Calculated properties

formula	space group	method	bulk modulus B_0 [GPa]
Cd6Te5Se	#157	PET-MAD-S 1.6 (machine-learned potential)	39
ScTi2Al4	#139	DFT (PBEsol)	104
In2TeS	Pmn21	PET-OMAD-S (machine-learned potential)	28
Ga3AlPSb3	#25	hybrid DFT (HSE06)	61
Ti3Ir2NiZnAl2	#38	MACE-MPA-0 (machine-learned potential)	138
BaPbBO3Br	#143	DFT-LDA	30
SrTaO3	#127	DFT (PBEsol)	185
Ti6PdPb	Pm-3	DFT (r2SCAN)	130
Zn6MgS6Se	#160	DFT (PBEsol)	73
PbSb2O6	C2/m	DFT (PBEsol)	88
Cd2HgSTe2	#156	PET-OMat-S (machine-learned potential)	38
Y4GaSi3	Cm	PET-OMat-S (machine-learned potential)	82